Within DFT-r2SCAN, a native O atom near the interface of HfO2 on Si(001) (0.0 Å into the Si from interface 1, the upper (001) face of Si against HfO2, total charge +1, reaction: H in a bond of the channel → H on the interface's O) (remark: one path at one site in one model; an end point may not be fully relaxed; not checked against measurements) is found to have an activation energy of the forward reaction of 1.73 eV. Within DFT-r2SCAN, a regular Si-O bond near the interface of SiO2-covered Si0.5Ge0.5(001) strained to the Si lattice constant (0.8 Å into the amorphous SiO2 from interface 1, total charge 0, reaction: among the atoms of Si-O + H2O, a step that breaks O-H and forms Si-O, Si-O and O-H) (remark: one path at one site in one model; a more direct path may be much lower; not checked against measurements) is found to have an activation energy of the forward reaction of 2.17 eV and an Ea,rev of 0.82 eV. oxygen vacancy near the a-HfO2/a-SiO2 interface (model 2) (5.3 Å into the amorphous SiO2 from interface 1, total charge 0, reaction: Si-Si + HF → Si-F + H-Si) was studied in DFT-HSE06 (remark: one path at one site in one model; not checked against measurements), where its activation energy of the forward reaction equals 1.29 eV, its Ea,rev equals 3.27 eV and its reaction energy ΔEr (EFS − EIS) equals -1.98 eV. a Si dangling bond (backed by one Ge, one O and one Si) near the interface of HfO2/SiO2 on Si0.5Ge0.5(001) strained to Si (0.7 Å into the Si0.5Ge0.5 from interface 1, the upper (001) face of Si0.5Ge0.5 against SiO2, total charge +1, reaction: Si-H + H on an anion → bare Si + H2) was studied in DFT-HSE06 (remark: one path at one site in one model; this method missed its lab check), where its activation energy of the forward reaction equals 0.26 eV, its Ea,rev equals 0.22 eV and its reaction energy ΔEr (EFS − EIS) equals 0.04 eV. Within RPBE, a N3≡Ga• dangling bond near the HfO2/GaN(0001) interface (0.7 Å into the GaN from interface 1, the Ga face, (0001), of GaN against HfO2, total charge 0, reaction: Ga-H + HF → Ga-F + H2) (remark: one path at one site in one model; not checked against measurements) is found to have an activation energy of the forward reaction of 0.63 eV, an Ea,rev of 1.07 eV and a reaction energy ΔEr (EFS − EIS) of -0.44 eV. an O vacancy near the interface of amorphous SiO2 on rutile SnO2(101) (1.9 Å into the rutile SnO2 from interface 1, total charge +1, reaction: H in the O vacancy → the vacancy + H on a nearby anion) was studied in DFT-r2SCAN (remark: one path at one site in one model; a route with other bond changes is lower; not checked against measurements), where its activation energy of the forward reaction equals 1.95 eV and its Ea,rev equals 2.19 eV. a Ge dangling bond back-bonded to three Si atoms near the SiO2/relaxed Si0.75Ge0.25(001) interface (0.5 Å into the Si0.75Ge0.25 from interface 2, total charge 0, reaction: Ge• + H2O → Ge-OH + H) was studied in r2SCAN+rVV10 (remark: one path at one site in one model; the released atom ends up bonded, not free; an end point may not be fully relaxed; not checked against measurements), where its activation energy of the forward reaction equals 1.78 eV. a Ga dangling bond with two As and one O back-bond near the Al2O3/cation-terminated In0.5Ga0.5As(001) interface (0.5 Å into the In0.5Ga0.5As from interface 1, the upper cation-terminated (001) face of In0.5Ga0.5As against Al2O3, total charge 0, reaction: Ga-H + H′2 → Ga-H′ + HH′) was studied in HISS (remark: one path at one site in one model; not checked against measurements), where its activation energy of the forward reaction equals 1.41 eV, its Ea,rev equals 1.28 eV and its reaction energy ΔEr (EFS − EIS) equals 0.13 eV. a Ga dangling bond (backed by three N) near the interface of SiO2 on the polar faces of Al0.25Ga0.75N (0.6 Å into the Al0.25Ga0.75N from interface 1, the metal face, (0001), of Al0.25Ga0.75N against SiO2, total charge 0, reaction: among the atoms of Ga• + H2O, a step that breaks Ga-O and O-H and forms Al-O, Ga-H, Ga-O and Ga-O) was studied in LC-ωPBE (remark: one path at one site in one model; a more direct path may be much lower; an end point may not be fully relaxed; may include a change elsewhere in the stack; more than one step, with one saddle converged; the reactants have a lower arrangement; no saddle lies above both ends; not checked against measurements), where its activation energy of the forward reaction equals 1.94 eV. Ge DB with Ge_2O backbonding near the HfO2/Ge(001) interface (0.4 Å into the Ge from interface 2, the lower (001) face of Ge against HfO2, total charge 0, reaction: among the atoms of Ge-H + HF, a step that breaks Ge-H, O-Hf, Hf-O, O-H and Hf-F and forms Ge-F, Hf-O and H-H) was studied in DFT-HSE06 (remark: one path at one site in one model; a more direct path may be much lower; an end point may not be fully relaxed; may include a change elsewhere in the stack; more than one step, with one saddle converged; the path dips below its start; not checked against measurements), where its activation energy of the forward reaction equals 1.41 eV. a regular Al-O bond near the interface of amorphous Al2O3 on β-Ga2O3(-201) (1.1 Å into the amorphous Al2O3 from interface 2, total charge 0, reaction: Al-O + H2 → Al-H + H-O) was studied in DFT-HSE06 (remark: one path at one site in one model; not checked against measurements), where its activation energy of the forward reaction equals 1.13 eV, its Ea,rev equals 0.08 eV and its reaction energy ΔEr (EFS − EIS) equals 1.06 eV. Within HISS, a regular germanium-germanium bond near the interface of GeO2 with (001) germanium (structural model 2) (0.0 Å into the Ge from interface 1, total charge 0, reaction: Ge-Ge + H2 → Ge-H + H-Ge) (remark: one path at one site in one model; not checked against measurements) is found to have an activation energy of the forward reaction of 2.44 eV, an Ea,rev of 1.92 eV and a reaction energy ΔEr (EFS − EIS) of 0.52 eV. Within DFT-HSE06, V_O near the Si4O5N2/Si(001) interface (0.3 Å into the amorphous Si4O5N2 from interface 1, total charge 0, reaction: Si-Si + H2S → Si-SH + H-Si) (remark: one path at one site in one model; not checked against measurements) is found to have an activation energy of the forward reaction of 2.25 eV, an Ea,rev of 2.32 eV and a reaction energy ΔEr (EFS − EIS) of -0.07 eV. a onefold-coordinated O atom bonded to a single Hf near the interface of amorphous HfO2 on monolayer WS2 (1.4 Å into the amorphous HfO2 from interface 1, total charge 0, reaction: O-H → bare O + H on a nearby anion) was studied in RPBE (remark: one path at one site in one model; not checked against measurements), where its activation energy of the forward reaction equals 0.73 eV. Within DFT-r2SCAN, a Ga dangling bond back-bonded to three N atoms near the interface of SiO2 on the polar faces of GaN (0.7 Å into the GaN from interface 1, the Ga face, (0001), of GaN against SiO2, total charge 0, reaction: among the atoms of Ga-F + H2O, a step that breaks Ga-O, Ga-F and O-H and forms Ga-O, Ga-O and F-H) (remark: one path at one site in one model; a more direct path may be much lower; an end point may not be fully relaxed; may include a change elsewhere in the stack; not checked against measurements) is found to have an activation energy of the forward reaction of 1.42 eV. an O vacancy near the interface of SiO2 on the polar faces of 4H-SiC (model 4) (5.1 Å into the amorphous SiO2 from interface 1, the Si face, (0001), of 4H-SiC against SiO2, total charge 0, reaction: Si-Si + a free H atom → Si• + H-Si, or a bridge of H) was studied in RPBE (remark: one path at one site in one model; may include a change elsewhere in the stack; the start is hardly a minimum; not checked against measurements), where its activation energy of the forward reaction equals 0.06 eV and its reaction energy ΔEr (EFS − EIS) equals -2.20 eV.